1. PdNb2S2Se4 (space group C2/m), 2D slab, 2-layer slab: rVV10 workfunction 5.48 eV
2. Rh7Ni2 (10-10) (space group P-31m), 7.9 Å thin film: HSE06 hybrid DFT (remark: doubtful) workfunction 4.50 eV